With SOGGA11, we obtain for Pd2GeSb (Pmc2_1) a mean density of states in a window of roughly ±0.2 eV centred on E_F of 0.461 states/eV per atom. Calculations on Mg2CaBN3 (P6_3/mmc) with DFT (r2SCAN) yield an a-axis lattice constant of 3.841 Å, a c-axis length of 15.70 Å, a mass density of 2.342 g/cm³, an avg. NN distance r_NN of 1.759 Å, a minimum distance from Mg to its nearest neighbors of 2.021 Å and a maximum first-shell Mg–neighbour separation r_max of 2.287 Å. With rVV10, we obtain for Tl4SSe (C2/m) a lowest zone-centre optic mode frequency (negative when imaginary) of 15.82 cm⁻¹. Calculations on ZrVNb2N4 (P3m1) with DFT (PBEsol) (remark: without LO-TO splitting) yield a maximum zone-center phonon frequency (no LO-TO splitting) of 673 cm⁻¹. With evGW0@r2SCAN, we obtain for In8NP7 (P-4m2) a computed minimum direct band gap of 0.429 eV. With DFT (PBEsol), we obtain for TiNb2Si2 (P4/mbm) an intrinsic resistivity at 300 K of 27 μΩ cm. With DFT (r2SCAN), we obtain for AlIn3GeO8 (Cm) a computed band gap of 2.0 eV. Calculations on ThCr2Si2-type SmIr2Si2 with MACE-MPA-0 (machine-learned potential) yield a V/N of 17 Å^3/atom. Calculations on Ag2GeSTe2 (Cmc21) with PET-OMat-S (machine-learned potential) yield a lowest zone-centre optic mode frequency (negative when imaginary) of 23.49 cm⁻¹, a lattice thermal conductivity at 300 K, averaged over x, y and z of 0.413 W/m·K and a mean κ_lat of the monoisotopic crystal at T = 300 K of 0.414 W/m·K. With DFT (PBEsol), we obtain for ordered ScTe0.5S0.5 (R3m) a computed band gap of 0.0 eV. With DFT (PBEsol), we obtain for WNi4Al3 (I4/mmm) a stiffness matrix element C33 of 261.9 GPa, a stiffness matrix element C44 of 101.1 GPa, a ν_VRH of 0.357, a longitudinal wave velocity of the polycrystalline aggregate of 5.621 km/s, a transverse wave speed c_T in a polycrystalline solid of 2.648 km/s and an elastic Debye temperature θ_D of 384.7 K. With DFT (PBEsol), we obtain for ordered HgS0.25Te0.75 (Amm2) (remark: doubtful: two programs disagree under PBEsol) a V/N of 32 Å^3/atom. Calculations on AgSbS2 (Pnma) with rVV10 yield a transverse wave speed c_T in a polycrystalline solid of 1.474 km/s and an elastic Debye temperature θ_D of 169.7 K. With PET-OMat-S (machine-learned potential), we obtain for Ga2Al2PSb3 (Amm2) a VRH shear modulus G of 29.15 GPa, a Young's modulus (Voigt–Reuss–Hill average) of 73.49 GPa, a ν_VRH of 0.260, an empirical-model Hv of 4.402 GPa, a longitudinal wave velocity of the polycrystalline aggregate of 4.511 km/s and a transverse wave speed c_T in a polycrystalline solid of 2.568 km/s. Calculations on SrAgSCl (P4/nmm) (+2.4% uniaxial strain along [001]) with r2SCAN+D3(BJ)-ATM yield a strain energy of 1.736 meV per atom and a uniaxial stress σ (positive in tension) of 1.041 GPa. Calculations on BaRu2GeP (I4mm) with DFT (LDA) yield a computed band gap of 0.0 eV.